Computed values

Task: estimate the r2SCAN + SOC result for Ag2PdSnF8 [P-1] (remark: The undoped crystal's own electrons and holes change the coefficient by 10 μV/K or more up to 10¹⁸ per cm³ at 900 K, and the second set's often at heavier doping and lower temperature too. Those values hang on the gap, and on giving electrons and holes the same relaxation time. r2SCAN usually makes a gap too narrow. HSE06 gives these bands a gap of 2.94 eV; The holes are so heavy that they may hop rather than move in bands, which the calculation assumes).
Answer: thermoelectric power of the undoped crystal at 600 K -4 uV/K and thermoelectric power of the undoped crystal at 900 K 48 uV/K